First-principles data

clean β-Ga2O3(010) surface, etch step CH3F(g) → CH3 (on 1 O) + F (on 2 Ga), with the surface's Ga-O parted (CH3F breaking its C-F bond), 1.37 nm² supercell | transition-state theory on RPBE//r²SCAN+rVV10 (remark: not checked against measurements; the surface is metastable, as it has a lower form) | log₁₀[r(1 Torr, 250 °C)/s⁻¹] for reaction from the gas phase (r per free site) -10.7 | log₁₀[r(1 Torr, 600 °C)/s⁻¹] for reaction from the gas phase (r per free site) -5.5 | log₁₀ of the surface reaction rate constant k (s⁻¹) from the adsorbed state at 25 °C -12.0 | log₁₀ of the surface reaction rate constant k (s⁻¹) from the adsorbed state at 250 °C -1.8
Ge(100)-(2×1):H,OH with one of each on every dimer and all OH along the same edge of the row, surface O atom (bonded to Ge, and to Ti of the adsorbate; level with the adsorbate-free surface's top heavy atom) beside the adsorbed product of the step O-H* + TiCl4 → O-TiCl3* + HCl, surface coverage 0.78 nm⁻² | r²SCAN ΔSCF on r²SCAN+rVV10 geometries (remark: its lab check passed, but had no case like this; the product may have lower forms) | EB(O 1s) (adsorbate-free surface E_vac = 0, calibrated to one experimental line) 535.83 eV
Zn-decorated Σ9 (114)[1-10] symmetric tilt grain boundary in fcc Rh, Rh-site substitution, solute areal density 3.26 nm⁻² | PBEsol + Landauer transport (remark: the same calculation in r2SCAN missed its lab check on pure metals' clean boundaries; may not be converged) | impurity-induced excess boundary resistance (resistance × area) 0.181 fΩ m² | area-normalized resistance 0.600 fΩ m² | 1 − T̄ (T̄ = mean electron transmission probability) 58.6 % | Landauer conductance per unit area 0.9760 ×10¹⁵ S/m²
Cu diffusion along the coherent interface of Al(111) with Ti-terminated TiN(111), 1:1 coincidence cell, rotation angle 0°, TiN strained by -5.6% and -5.6% | r2SCAN (remark: this method missed its lab check; an idealized interface) | energy of substitutional Cu relative to the lowest-energy Cu configuration there 0.00 eV | energy of the Cu–vacancy pair on the Al lattice sites above the Cu ground-state configuration there 0.76 eV
2H-aluminum nitride, As on the Al site, q = -1, S = 1/2, n_def = 1 × 10²⁰ cm⁻³, no scattering by free electrons or holes | r²SCAN + T-matrix and Boltzmann transport (remark: this method missed its lab check on dopants that give free carriers; the defect's scattering is probably a little low; leaves out scattering by the defect's spin or reorientation) | average inverse phonon lifetime due to defects at 2 THz 3.4 ns⁻¹ | average inverse phonon lifetime due to defects at 3 THz 210 ns⁻¹ | average inverse phonon lifetime due to defects at 4 THz 200 ns⁻¹ | average inverse phonon lifetime due to defects at 6 THz 150 ns⁻¹ | average inverse phonon lifetime due to defects at 8 THz 140 ns⁻¹ | average inverse phonon lifetime due to defects at 12 THz 150 ns⁻¹
reaction Ta(CH3)3Cl2* → Ta(CH3)2Cl2* + CH3* on Si-terminated TaSi2(10-12) precovered with 3.9 N(CH3)2 per nm², 1.53 nm² surface supercell | r²SCAN+rVV10//rev-vdW-DF2 (remark: the same calculation in rev-vdW-DF2 missed its lab check on clean surfaces' barriers; the layer rearranges into a higher form than its reference, and a lower one may exist; getting through the layer probably has a higher barrier) | barrier height from the adsorbed reactant to the transition state 2.21 eV | ETS relative to the gas-phase reactant 1.65 eV
MgO [Fm-3m], Ti on Mg's site next to a vacancy of Mg, charge +2, spin 1, about C2v symmetry, nucleus: Ti with 6 O at 1.88 to 2.10 Å, part of the defect, 4.58 Å from the atom with the most spin | DD-PBE0 on HSE06 geometries (remark: transition-metal guests' couplings missed their lab check; HSE06, which gave the structure, may spread the hole too far) | ⁴⁷Ti Fermi contact term a_iso -0.04 MHz | axial component of the ⁴⁷Ti hyperfine tensor, (A∥ − a_iso)/2 -0.03 MHz
hydroxylated α-cristobalite SiO2(101) with 4.9 single silanols per nm², reaction CoCp(CO)2 → Co(C5H5)(CO)* + CO (neutral ligand's displacement), surface cell area 1.63 nm² | rev-vdW-DF2//r²SCAN+rVV10 (remark: not checked against measurements) | forward reaction barrier from the adsorbed state 1.90 eV | apparent activation energy (TS relative to the separated reactants) 1.21 eV | Ea,rev (from adsorbed products) 0.01 eV | overall energy barrier including desorption (largest rise from any state to a later one) 2.21 eV
amorphous In-Ga-Zn oxide (In:Ga:Zn = 5:1:6), In atom (bonded to 5 O; to 6 O without the defect; 3.50 Å from the defect) at interstitial H (charge -1; as H on metal; nearest metals In at 1.8 Å, In at 1.9 Å, In at 2.8 Å, Ga at 3.1 Å and In at 3.5 Å) | r2SCAN (remark: not checked against measurements; a learned potential made the glass; usually not the lowest form at this charge; includes a lasting rearrangement of the glass; without the cell's charged background, about 0.2 eV higher per unit of positive charge; with the core hole its sign may differ) | initial-state In 1s binding energy relative to the average for indium in the defect-free film -0.43 eV | ΔEB(In 1s, initial state) with respect to the same site in the defect-free cell 0.13 eV
interstitially incorporated Mo in amorphous Al3O3N, in charge state +3, EF = (E_VBM + E_CBM)/2, averaged over the most favourable site per cell | PBEsol on r²SCAN geometries (remark: not checked against measurements; a learned potential made the glass; the glass settled further in some cells) | dissolution energy relative to bulk Mo 4.39 eV | solution energy relative to an isolated Mo atom -2.73 eV
SiH4 adsorbed on Co/Si-terminated CoSi(100) precovered with 1.9 (EtCp) per nm², 1.56 nm² cell | rev-vdW-DF2 (remark: it may split as it lands) | total net Bader charge summed over the adsorbate atoms -0.11 e | change in surface work function after adsorption 0.16 eV | largest harmonic frequency of the adsorbed species 2098 1/cm
amorphous Si3N4 with 4.3 F and 4.3 NH per nm², etch step (*N)SiF3 + Cl(g) → *N• + SiClF3(g) (Cl• breaking the last Si-N back bond, from the Si side; once the site has reacted with 2 HF), one Si at the site coordinated before the step to F at 1.57, 1.58 and 1.58 Å and N at 1.67 Å, 1.16 nm² simulation cell | r²SCAN+rVV10 (remark: not checked against measurements; one patch of a glass that a learned potential made; one site of one small amorphous model; the surface is metastable, as it has a lower form; without the halogen atom's spin-orbit coupling) | adsorption energy before reaction (negative if bound) -1.23 eV